Cd4AsSe2I (I-4) by rVV10 → theoretical VBM–CBM gap 0.24 eV
InAuZr, film with its surfaces parallel to the (10-10) planes, about 12 Å thick, orientation given in the ordered crystal's axes, with copper in place of the outermost gold by hybrid DFT (HSE06) → theoretical VBM–CBM gap 0.00 eV
(010) ordered Cd0.25Zn0.75Te surface (Cm), 10.9 Å thin film by hybrid DFT (HSE06) → theoretical VBM–CBM gap 2.40 eV
CdAs2 (cadmium diarsenide) (Pna2_1), (110) face, 9.9 Å thin film by HISS → theoretical VBM–CBM gap 1.76 eV [experiment: bulk CdAs2 (tetragonal, I4122): band gap 1.0 eV]
(110) MnTa4 surface (I4/m), 10.2 Å thin film by hybrid DFT (HSE06) → theoretical VBM–CBM gap 0.00 eV
La2AgCu, (110) film, about 8 Å thick by hybrid DFT (HSE06) → theoretical VBM–CBM gap 0.00 eV
(110) Ti3Pb2O8 surface (C2/m), 5.3 Å thin film by DFT (PBEsol) → theoretical VBM–CBM gap 2.72 eV
HgSnPb2Te4 (P2/m) by DFT (r2SCAN) → theoretical VBM–CBM gap 0.00 eV
Ti2WO6 (P-31m) by hybrid DFT (HSE06) → theoretical VBM–CBM gap 0.00 eV
GaPdBa, film with its surfaces parallel to the (110) planes, about 10 Å thick, orientation given in the ordered crystal's axes, with lanthanum in place of the outermost barium by HISS → theoretical VBM–CBM gap 0.00 eV
(010) SnLiBr3 surface (P2_1/m), 6.5 Å thin film by MS2 → theoretical VBM–CBM gap 2.34 eV
ordered CdS0.5Te0.25Se0.25 (I-4) by DD-r2SCANH → theoretical VBM–CBM gap 1.84 eV